LuMo(PO4)3 (R-3, no. 148), interstitial Ag (Ag_{i}) | DFT-r2SCAN | relaxation volume Ω_rel of an interstitial silver atom 7.4 Å3 | M_tot(host cell + one Ag atom) − M_tot(host cell) 1 μ_B
HgIn2SnS6 (I41/amd), interstitial Ag | DFT-r2SCAN | relaxation volume Ω_rel of an interstitial silver atom 9.5 Å3 | M_tot(host cell + one Ag atom) − M_tot(host cell) 0.00 μ_B
ordered CdTe0.75Se0.25 (Pmm2, no. 25), interstitial Ag (Ag_{i}) | r2SCAN+rVV10 | relaxation volume Ω_rel of an interstitial silver atom 18.6 Å3 | M_tot(host cell + one Ag atom) − M_tot(host cell) 0.00 μ_B
In2Te2Se (Cc, no. 9), interstitial Ag (Ag_{i}) | r2SCAN+rVV10 | relaxation volume Ω_rel of an interstitial silver atom 18.6 Å3 | M_tot(host cell + one Ag atom) − M_tot(host cell) 0.00 μ_B
In2(CN2)3 (P63/mcm, no. 193), interstitial Ag (Ag_{i}) | DFT-r2SCAN | relaxation volume Ω_rel of an interstitial silver atom 10.7 Å3 | M_tot(host cell + one Ag atom) − M_tot(host cell) 0.00 μ_B
BaTi(PO4)2 (C2/m), interstitial Ag | DFT-r2SCAN | relaxation volume Ω_rel of an interstitial silver atom 12.2 Å3 | M_tot(host cell + one Ag atom) − M_tot(host cell) 1 μ_B
Mg22SnTe24 (Amm2), interstitial Ag | r2SCAN+rVV10 | relaxation volume Ω_rel of an interstitial silver atom 23.0 Å3 | M_tot(host cell + one Ag atom) − M_tot(host cell) 0.00 μ_B
GaTiF7 (Imma, no. 74), interstitial Ag (Ag_{i}) | DFT-r2SCAN | relaxation volume Ω_rel of an interstitial silver atom 45.5 Å3 | M_tot(host cell + one Ag atom) − M_tot(host cell) 1 μ_B